First-principles data

Compound	Symmetry	System	Functional	Remark	Resonance frequency for phonon scattering [THz]
4H-carborundum	-	substitutional Pt on the Si site (PtSi), 4H polytype, +2 charge state at the silicon h site	r2SCAN + T-matrix	not checked against measurements; the defect's scattering is probably a little low; a weak resonance can come from the cell's size	3.4
C	Fd-3m	interstitial Al, charge +2, 1 unpaired electron	HSE06 (partly with r2SCAN force constants) + T-matrix	not checked against measurements; leaves out scattering by the defect's spin or reorientation; from a small supercell, whose images affect the defect strongly	9.7